We ran RPBE on the hop of a host Si atom into an adjacent Si vacancy in Ti5Si3 (P63/mcm) (hop length 3.88 Å, hop vector (0, -0.39, 0.5) in units of the lattice vectors a, b, c) (remark: not checked against measurements; not relaxed in its magnetic state; the jump passes through an intermediate minimum) and found that its energy barrier is 4.28 eV.